crystal, symmetry, case, theory, remark, result
ZrRhAg2, "I4/mmm, tetragonal", -, DFT-PBEsol, without LO-TO splitting, highest Γ-point phonon frequency 203 1/cm
ordered In0.25Ga0.75P0.875As0.125, "R3m, rhombohedral", "tin dopant on a gallium site (Sn_Ga) (site 5 of 6), 1 out of 18", WC, -, theoretical largest E_g near the Fermi energy 0.468 eV; theoretical gap between the highest occupied and lowest unoccupied levels 0.000 eV
La4Ag3Sn(100) surface, "I4/mmm, tetragonal", 5.4-Å-thick slab, r2SCAN+SOC, -, E_vac − E_F 2.84 eV
PtNi2Al3, "Pmmm, orthorhombic", "indium dopant on an aluminum site (In_Al) (next to 6 Al, 6 Ni and 2 Pt), 1 out of 12", rev-vdW-DF2, doubtful: it includes the strain energy of another functional's geometry, ΔE_sub 1.52 eV
ZrCoGe(010) surface, "Pnma, orthorhombic", 5.8-Å-thick slab, hybrid DFT (HSE06), doubtful: it includes the strain energy of another functional's geometry, surface formation energy 2.25 J/m2
CdZn3S2Te2, P3m1, "(11-20) surface, 10.3 Å film", PET-MAD-S 1.6 (machine-learned potential), -, surface formation energy 0.29 J/m2
La2RuPd(110) surface, "Fm-3m, cubic", 10.1-Å-thick slab, optB88-vdW, -, density of states N(E) averaged over approximately E_F ± 0.2 eV 0.672 states/eV per atom
δ′-NbN, P63/mmc, "F substituting for N, 1 in 18", DFT (r2SCAN), -, ΔE_sub 1.65 eV